amorphous SiO2 surface with a Si-CH3 density of 4.1 nm⁻², reaction Mo(CO)6 → Mo(CO)5* + CO, simulation cell cross-section 1.45 nm² by r2SCAN+rVV10 (remark: this method missed its lab check on barriers; may include the release of crowding strain; one patch of a glass that a learned potential made; the slab may have a lower form) -> transition-state energy relative to the adsorbed state 1.37 eV, ΔETS (vs. separated reactants) 0.81 eV